[HSE06] PbNa₂SeBr₂ (I4/mmm): calculated VBM–CBM gap = 1.50 eV
[HSE06] Tl3NbO4 (P63): calculated VBM–CBM gap = 2.80 eV
[HSE06] SrSc2ZrS6 (P-31m): calculated VBM–CBM gap = 2.23 eV
[r2SCAN+rVV10] PbLi₂S₂ (P-3m1): calculated VBM–CBM gap = 2.04 eV